Simulation summary

* PbRu(CN)4 [P21]: r²SCAN+rVV10 frequency of the lowest Γ-point optical mode 18 cm-1, maximum zone-center phonon frequency with LO-TO splitting 2249 cm-1
* B₃CSc₄ [R3̄m]: r2SCAN crystal density 3.38 g cm⁻³, cohesive energy 5.97 eV/atom